Computed values

HSE06 on r2SCAN+rVV10 geometries gives Sc-doped layered hexagonal AlN (25% of cation sites, layers held flat) (clamped to the wurtzite phase's (0001) plane at -2% biaxial strain, one quasi-random Al36Sc12N48 cell) (remark: not checked against measurements) an energy relative to the wurtzite film of 434.1 meV per formula unit.